- ordered Sr<sub>0.75</sub>Ca<sub>0.25</sub>ClBr (Cm): DFT (r2SCAN) formation energy -2.66 eV/atom